First-principles data

Task: estimate the HSE result for a neutral vacant selenium site (Va_Se) (site 1 of 3) in SnSc6Se5 [C2/m, no. 12] (36-atom cell).
Answer: DOS near EF (about ±0.4 eV) 0.425 states/eV per atom

Q: What does HSE give for tin on the gold site (Sn_Au) in Au2Nb3 [I4/mmm, no. 139] (1 in 10)?
A: The DOS near EF (about ±0.4 eV) is 0.450 states/eV per atom.

Q: What does vdW-DF-cx give for Sn2Zn4Co4SiGe [Imm2, no. 44]?
A: The DOS near EF (about ±0.4 eV) is 0.596 states/eV per atom.

Task: estimate the HSE result for aluminum on the gallium site (Al_Ga) (next to 8 Ga and 4 Hf) in ordered Hf0.5Zr0.5Ga3 [P4/mmm, no. 123] (1 in 24).
Answer: DOS near EF (about ±0.4 eV) 0.342 states/eV per atom

Task: estimate the vdW-DF-cx result for VTi5N3 [Cmmm, no. 65].
Answer: DOS near EF (about ±0.4 eV) 0.558 states/eV per atom

Q: What does GGA-PBEsol give for neutral antisite indium on the rhodium sublattice (In_Rh) in In6Rh [P4/mmm, no. 123] (28-atom cell)?
A: The DOS near EF (about ±0.4 eV) is 0.478 states/eV per atom.

Q: What does r²SCAN give for iron on the ruthenium site (Fe_Ru) in IrRu3 [P63/mmc, no. 194] (1 in 18)?
A: The DOS near EF (about ±0.4 eV) is 0.826 states/eV per atom, the spin polarization near the Fermi level is 2.19 %, the net spin magnetic moment per cell is 2.631 Bohr magnetons and the max. atomic spin moment ms is 3.021 Bohr magnetons.

Task: estimate the r²SCAN result for copper on the nickel site (Cu_Ni) (next to 3 Fe and 9 Ni) in Ni4Fe [R-3m, no. 166] (1 in 28).
Answer: DOS near EF (about ±0.4 eV) 0.991 states/eV per atom, spin polarization near the Fermi level -71.60 %, net spin magnetic moment per cell 39.12 Bohr magnetons and max. atomic spin moment ms 2.892 Bohr magnetons

Q: What does rev-vdW-DF2 give for a neutral hydrogen interstitial (H_i) in RuLa2Ca [C2/m, no. 12] (24-atom cell)?
A: The DOS near EF (about ±0.4 eV) is 0.789 states/eV per atom.

Q: What does r²SCAN give for a neutral hydrogen interstitial (H_i) in Hf4C3Sb [P63/mmc, no. 194] (48-atom cell) (remark: doubtful)?
A: The DOS near EF (about ±0.4 eV) is 0.313 states/eV per atom.

Task: estimate the GGA-PBEsol result for Sn2Ir [Fm-3m, no. 225].
Answer: DOS near EF (about ±0.4 eV) 0.433 states/eV per atom

Task: estimate the r2SCAN+D3(BJ) result for a neutral vacant tungsten site (Va_W) (site 3 of 3) in W3TaS5Se3 [P3m1, no. 156] (36-atom cell).
Answer: DOS near EF (about ±0.4 eV) 0.337 states/eV per atom